First-principles data

With DFT-PBEsol, we obtain for inverse Heusler Fe2CoSi (space group F-43m) (+2% biaxial strain in the (001) plane) a density ρ of 7.678 g/cm3, a nearest-neighbor distance averaged over all atoms of 2.409 Å, a shortest Co–X distance (X in the first shell) of 2.409 Å, a distance from Co to its farthest first-shell neighbor of 2.409 Å and a strain perpendicular to the (001) plane of -2.419 %.
With DFT-r2SCAN, we obtain for magnesium titanium tantalum oxide (MgTi2TaO6) (space group R3) a density ρ of 6.198 g/cm3, a nearest-neighbor distance averaged over all atoms of 2.011 Å, a length of lattice vector a of 5.162 Å, a unit cell dimension c of 13.83 Å and a mean bond length between the Ti site and its 6 nearest neighbours of 2.049 Å.
With HSE06+D3, we obtain for Se3S (space group C2) (C2 order with 0% unlike pairs) a density ρ of 3.629 g/cm3, a nearest-neighbor distance averaged over all atoms of 2.196 Å, a length of lattice vector a of 11.28 Å, a length of lattice vector b of 8.798 Å, a unit cell dimension c of 5.586 Å and a β (conventional cell) of 117.4 deg.
Calculations on inverse Heusler Mn2CoGe (space group F-43m) (+1.2% uniaxial strain along [110]) with DFT-PBEsol (remark: doubtful) yield a density ρ of 8.862 g/cm3, a nearest-neighbor distance averaged over all atoms of 2.439 Å, a shortest Mn–X distance (X in the first shell) of 2.438 Å, a distance from Mn to its farthest first-shell neighbor of 2.460 Å and an average transverse strain of -0.366 %.
With DFT-r2SCAN, we obtain for titanium cadmium bismuth arsenide (Ti15Cd6Bi2As) (space group Fmmm) a density ρ of 7.235 g/cm3, a nearest-neighbor distance averaged over all atoms of 2.816 Å, a length of lattice vector a of 5.766 Å, a length of lattice vector b of 17.28 Å, a unit cell dimension c of 17.38 Å and a mean bond length between the Cd site and its 12 nearest neighbours of 2.997 Å.
When unstrained Ni2SiO4 (γ (spinel), Fd-3m) is measured, the density is 5.348 g/cm³ (296 K, X-ray diffraction). With DFT-r2SCAN, we obtain for Ni2SiO4 spinel (+1% biaxial strain in the (001) plane) a density ρ of 5.286 g/cm3, a nearest-neighbor distance averaged over all atoms of 1.773 Å, a shortest Ni–X distance (X in the first shell) of 2.050 Å, a distance from Ni to its farthest first-shell neighbor of 2.080 Å and a strain perpendicular to the (001) plane of -0.797 %.
Experimentally, CS2 (Cmce) has a density of 1.554 g/cm³. With HSE06+D3, we obtain for CS2 (space group P42/mnm) a density ρ of 1.359 g/cm3, a nearest-neighbor distance averaged over all atoms of 1.541 Å, a length of lattice vector a of 5.441 Å, a unit cell dimension c of 6.284 Å and a S-site bond distance averaged over the first neighbor shell of 1.541 Å.
With DFT-r2SCAN, we obtain for cobalt palladium platinum sulfide (CoPd2PtS6) (space group R-3) a density ρ of 6.372 g/cm3, a nearest-neighbor distance averaged over all atoms of 2.333 Å, a length of lattice vector a of 6.008 Å, a unit cell dimension c of 16.48 Å and a mean bond length between the S site and its 4 nearest neighbours of 2.404 Å.
Calculations on Ba4Au4AsPBi2 (space group P-6m2) with DFT-r2SCAN yield a density ρ of 8.575 g/cm3, a nearest-neighbor distance averaged over all atoms of 2.992 Å, a length of lattice vector a of 4.747 Å, a unit cell dimension c of 18.47 Å and a Ba-site bond distance averaged over the first neighbor shell of 3.628 Å.
With DFT-PBEsol, we obtain for Cs2HfF4Br2 (space group C2/m) a density ρ of 4.565 g/cm3, a nearest-neighbor distance averaged over all atoms of 2.354 Å, a length of lattice vector a of 14.07 Å, a length of lattice vector b of 6.367 Å, a unit cell dimension c of 5.527 Å and a β (conventional cell) of 92.24 deg.
Calculations on chromium telluride (Cr3Te4) (space group R-3) with DFT-PBEsol yield a density ρ of 7.277 g/cm3, a nearest-neighbor distance averaged over all atoms of 2.529 Å, a length of lattice vector a of 9.846 Å, a unit cell dimension c of 10.87 Å and a mean bond length between the Cr site and its 9 nearest neighbours of 2.562 Å.
With DFT-r2SCAN, we obtain for barium strontium gallium hydride (BaSrGa2H10) (space group Imm2) a density ρ of 3.428 g/cm3, a length of lattice vector a of 4.726 Å, a length of lattice vector b of 10.21 Å, a unit cell dimension c of 7.519 Å and a H-site bond distance averaged over the first neighbor shell of 2.052 Å.
With DFT-HSE06, we obtain for RbBaTeF (space group P4/nmm) a density ρ of 4.707 g/cm3, a nearest-neighbor distance averaged over all atoms of 3.103 Å, a length of lattice vector a of 4.902 Å, a unit cell dimension c of 10.85 Å and a mean bond length between the Rb site and its 8 nearest neighbours of 3.496 Å.
Experimentally, TaGe2 (CrSi2 type, P6222) has a density of 11.392 g/cm³ (X-ray density). With DFT-r2SCAN, we obtain for tantalum germanide (TaGe2) (space group C2/m) a density ρ of 10.15 g/cm3, a nearest-neighbor distance averaged over all atoms of 2.666 Å, a length of lattice vector a of 9.720 Å, a length of lattice vector b of 2.907 Å, a unit cell dimension c of 8.389 Å and a β (conventional cell) of 115.7 deg.
With DFT-r2SCAN, we obtain for Sr2BaBN3 (space group P4/mmm) a density ρ of 4.536 g/cm3, a nearest-neighbor distance averaged over all atoms of 2.023 Å, a length of lattice vector a of 3.954 Å, a unit cell dimension c of 8.558 Å and a mean bond length between the Ba site and its 6 nearest neighbours of 2.840 Å.
With DFT-r2SCAN, we obtain for intermetallic Pd5Al (space group Pmmn) a density ρ of 10.58 g/cm3, a nearest-neighbor distance averaged over all atoms of 2.707 Å, a length of lattice vector a of 3.862 Å, a length of lattice vector b of 8.248 Å, a unit cell dimension c of 5.511 Å and a mean bond length between the Pd site and its 12 nearest neighbours of 2.748 Å.